First-principles data

## Mg-for-Ga/In substitution at the TiN(001)/In$_{0.5}$Ga$_{0.5}$As(001) heterointerface, sheet concentration of 1.44×10¹⁴ atoms/cm²
HSE results
remark: the Fermi level reaches a band edge; includes band bending; a coarse k-mesh; an idealized interface; the same calculation in r2SCAN failed its lab check on Si and Ge
n-type SBH modulation by the interfacial dopant, relative to the undoped contact: 0.98 eV

## Sb substituting for Ge at the NiGe(101)/Ge(111) interface, sheet concentration of 1.79×10¹⁴ atoms/cm²
HSE results
remark: a coarse k-mesh; an idealized interface; the same calculation in r2SCAN failed its lab check
n-type SBH modulation by the interfacial dopant, relative to the undoped contact: 0.08 eV

## Cl as an interstitial at the interface of ZrSi2(010) on Si(001), 1.69×10¹⁴ per cm²
r²SCAN results
remark: another sort of site lies lower; a lone dopant may differ; an idealized interface; this method failed its lab check
n-type SBH modulation by the interfacial dopant, relative to the undoped contact: 0.11 eV

## TiN(111)/GaN(10-10) contact with Te_N at the interface, sheet concentration of 3.03×10¹⁴ atoms/cm²
r²SCAN results
remark: includes band bending; a lone dopant may differ; an idealized interface; this method failed its lab check on Si and Ge
n-type SBH modulation by the interfacial dopant, relative to the undoped contact: -0.40 eV

## S substituting for As at the Pt(001)/GaAs(001) interface, sheet concentration of 1.56×10¹⁴ atoms/cm²
r²SCAN results
remark: an idealized interface; this method failed its lab check on Si and Ge
n-type SBH modulation by the interfacial dopant, relative to the undoped contact: -0.20 eV

## interfacial Si occupying the Ga site at the Pd(001)/GaN(0001) contact, sheet concentration of 1.42×10¹⁴ atoms/cm²
HSE results
remark: carriers limit the shift; a coarse k-mesh; a lone dopant may differ; an idealized interface; the same calculation in r2SCAN failed its lab check on Si and Ge
n-type SBH modulation by the interfacial dopant, relative to the undoped contact: -0.68 eV

## P substituting for Si at the HfSi$_{2}$(010)/Si(001) interface, sheet concentration of 1.69×10¹⁴ atoms/cm²
r²SCAN results
remark: an idealized interface; this method failed its lab check
n-type SBH modulation by the interfacial dopant, relative to the undoped contact: -0.05 eV

## NiAl(001) film on GaAs(001) substrate, Pt on the Ni site at the interface, sheet concentration of 1.56×10¹⁴ atoms/cm²
HSE results
remark: a coarse k-mesh; an idealized interface; the same calculation in r2SCAN failed its lab check on Si and Ge
n-type SBH modulation by the interfacial dopant, relative to the undoped contact: -0.04 eV

## S substituting for As at the Au(001)/GaAs(001) interface, sheet concentration of 0.78×10¹⁴ atoms/cm²
r²SCAN results
remark: an idealized interface; this method failed its lab check on Si and Ge
n-type SBH modulation by the interfacial dopant, relative to the undoped contact: -0.15 eV

## As substituting for Si at the IrSi(001)/Si(111) interface, sheet concentration of 1.3×10¹⁴ atoms/cm²
HSE results
remark: an idealized interface; the same calculation in r2SCAN failed its lab check
n-type SBH modulation by the interfacial dopant, relative to the undoped contact: -0.59 eV

## Se substituting for Si at the Er$_{3}$Si$_{5}$(0001)/Si(111) interface, sheet concentration of 1.3×10¹⁴ atoms/cm²
HSE results
remark: a coarse k-mesh; this method puts another site lower; a lone dopant may differ; an idealized interface; the same calculation in r2SCAN failed its lab check
n-type SBH modulation by the interfacial dopant, relative to the undoped contact: -0.02 eV

## Ti$_{3}$SiC$_{2}$(0001)/4H-SiC(0001) contact with B replacing Si at the interface, sheet concentration of 0.76×10¹⁴ atoms/cm²
r²SCAN results
remark: an idealized interface; this method failed its lab check on Si and Ge
n-type SBH modulation by the interfacial dopant, relative to the undoped contact: 0.00 eV

## Zn_Ga at the interface of Al(001) with As-terminated GaAs(001), sheet concentration of 1.56×10¹⁴ atoms/cm²
r²SCAN results
remark: an idealized interface; this method failed its lab check on Si and Ge
n-type SBH modulation by the interfacial dopant, relative to the undoped contact: 0.44 eV

## Al in place of In at the interface of TiN(001) on InP(001), 1.43×10¹⁴ per cm²
HSE results
remark: the Fermi level reaches a band edge; a coarse k-mesh; an idealized interface; the same calculation in r2SCAN failed its lab check on Si and Ge
n-type SBH modulation by the interfacial dopant, relative to the undoped contact: 0.02 eV

## interfacial Se occupying the N site at the Pt(001)/GaN(0001) contact, sheet concentration of 0.71×10¹⁴ atoms/cm²
r²SCAN results
remark: an idealized interface; this method failed its lab check on Si and Ge
n-type SBH modulation by the interfacial dopant, relative to the undoped contact: -0.10 eV

## substitutional Sc on the Ti site at the C49-TiSi$_{2}$(021)/Si(110) interface, sheet concentration of 1.19×10¹⁴ atoms/cm²
HSE results
remark: an idealized interface; the same calculation in r2SCAN failed its lab check
n-type SBH modulation by the interfacial dopant, relative to the undoped contact: -0.01 eV

## B substituting for Ge at the Y$_{3}$Ge$_{5}$(0001)/Ge(111) interface, sheet concentration of 1.2×10¹⁴ atoms/cm²
r²SCAN results
remark: the Fermi level reaches a band edge; an idealized interface; this method failed its lab check
n-type SBH modulation by the interfacial dopant, relative to the undoped contact: 0.37 eV

## substitutional W on the Ti site at the C49-TiSi$_{2}$(010)/Si(001) interface, sheet concentration of 1.69×10¹⁴ atoms/cm²
r²SCAN results
remark: an idealized interface; this method failed its lab check
n-type SBH modulation by the interfacial dopant, relative to the undoped contact: -0.01 eV

## Al substituting for Si at the NiSi(212)/Si(001) interface, sheet concentration of 0.56×10¹⁴ atoms/cm²
r²SCAN results
remark: a nearly equal site gives another shift; an idealized interface; this method failed its lab check
n-type SBH modulation by the interfacial dopant, relative to the undoped contact: 0.02 eV

## interstitial oxygen segregated at the TiSi(010)/Si(110) interface, sheet concentration of 0.8×10¹⁴ atoms/cm²
r²SCAN results
remark: a nearly equal site gives another shift; an idealized interface; this method failed its lab check
n-type SBH modulation by the interfacial dopant, relative to the undoped contact: 0.02 eV

## In substituting for Si at the MoSi$_{2}$(110)/Si(111) interface, sheet concentration of 1.95×10¹⁴ atoms/cm²
r²SCAN results
remark: an idealized interface; this method failed its lab check
n-type SBH modulation by the interfacial dopant, relative to the undoped contact: -0.01 eV

## Pt substituting for Co at the sevenfold-coordinated CoSi$_{2}$(001)/Si(001) interface, sheet concentration of 1.69×10¹⁴ atoms/cm²
r²SCAN results
remark: an idealized interface; this method failed its lab check
n-type SBH modulation by the interfacial dopant, relative to the undoped contact: -0.06 eV

## In substituting for Si at the NiSi(212)/Si(001) interface, sheet concentration of 1.69×10¹⁴ atoms/cm²
r²SCAN results
remark: an idealized interface; this method failed its lab check
n-type SBH modulation by the interfacial dopant, relative to the undoped contact: -0.04 eV

## N substituting for Si at the MoSi$_{2}$(110)/Si(111) interface, sheet concentration of 1.95×10¹⁴ atoms/cm²
HSE results
remark: another sort of site lies lower; an idealized interface; the same calculation in r2SCAN failed its lab check
n-type SBH modulation by the interfacial dopant, relative to the undoped contact: 0.13 eV